First-principles data

Crystal & Space group & System & Method & Remark & Result \\
\hline
Sn$_6$SiO$_8$ & F$\bar{4}$3m, #216 & at 10 GPa & hybrid DFT (HSE06) & without LO-TO splitting & highest phonon wavenumber at q = 0 (without LO–TO splitting) 942 cm⁻¹ \\
Pb$_2$TeBr$_2$ & R$\bar{3}$m, #166 & - & r2SCAN+rVV10 & - & average electron effective mass 0.24 m_0 \\
MgIrAgAl & F$\bar{4}$3m, #216 & - & MACE-MPA-0 (machine-learned potential) & - & formation enthalpy -0.40 eV per atom \\
CuZr$_2$As$_3$ & P$\bar{4}$m2, #115 & - & DFT (PBEsol) & - & mean atomic volume 17.9 Å3/atom \\
HfCo2Au & P4/mmm & - & DFT (r2SCAN) & - & DOS near E$_F$ (about ±0.2 eV) 0.313 states/eV per atom; mean Fermi speed 3.456 10⁵ m/s; DOS spin polarization near E$_F$ -61.86 %; largest local magnetic moment (spin contribution) 0.769 μB \\
barium metaniobate (BaNb$_2$O$_6$) & C2/m, #12 & - & MACE-MPA-0 (machine-learned potential) & - & wavenumber of the lowest-lying optical phonon at the Brillouin zone centre (negative if imaginary) 81.50 cm⁻¹ \\
Hf$_3$TaO & Pm$\bar{3}$m, #221 & - & HISS+SOC & - & DOS near E$_F$ (about ±0.2 eV) 0.328 states/eV per atom \\
Sn2PtS6 & P-31m & - & DFT (r2SCAN) & doubtful: it includes the strain energy of another functional's geometry & formation enthalpy -0.52 eV per atom \\
Ba3In2O6 & I4/mmm & +1% biaxial strain in the (110) plane & DFT (r2SCAN) & - & wavenumber of the lowest-lying optical phonon at the Brillouin zone centre (negative if imaginary) 56.05 cm⁻¹; average high-frequency dielectric constant 4.233; zero-frequency electronic refractive index (directional average) 2.057 \\
MgAg$_2$SnSe$_4$ & I$\bar{4}$2m, #121 & - & HSEsol & - & c$_{13}$ 46.33 GPa; c$_{33}$ 66.56 GPa; c$_{44}$ 20.16 GPa; Voigt-Reuss-Hill Poisson ratio ν$_{VRH}$ 0.375; longitudinal wave velocity of the polycrystalline aggregate 3.690 km s⁻¹; isotropic aggregate V$_S$ 1.651 km s⁻¹ \\
Ru$_2$CuAl & Fm$\bar{3}$m, #225 & - & GAM & - & mean atomic volume 13.4 Å3/atom \\
Sr$_2$AuP & Fm$\bar{3}$m, #225 & - & PET-OMAD-S (machine-learned potential) & - & mean atomic volume 25.3 Å3/atom \\
Ga$_4$Bi$_3$As & R3m, #160 & - & TASK & - & calculated band gap E$_g$ 0.00 eV \\
Cs2MoF5 & P4/mmm & +1.5% biaxial strain in the (001) plane, other dimensions held & r2SCANh & not the ground state & calculated band gap E$_g$ 3.05 eV \\
CuGaGe & F$\bar{4}$3m, #216 & - & DFT (r2SCAN) & - & bulk modulus 95 GPa \\
Ba5SSe4 & Immm & +0.8% uniaxial strain along [010] & DFT (r2SCAN) & - & calculated E$_g$ (direct) 2.503 eV \\